Simulation summary

Crystal	System	Method	Remark	Core-level Co 2p3/2 binding energy (from the Fermi level, calibrated to one measured line) [eV]
pristine Co(0001)	surface Co atom (bonded to 9 Co, and to Pt of the adsorbate; 0.1 Å below the adsorbate-free surface's top heavy atom) beside reacted Pt(MeCp)Me3 (split into C7H10Pt (on Co) and 2 × CH3 (on Co)), coverage 1.19 per nm²	RPBE ΔSCF on r²SCAN+rVV10 geometries	its lab check passed, but had no case like this; its calibration, in a metal, may not carry over; other products may be lower; about the mean of a spin-split line	778.30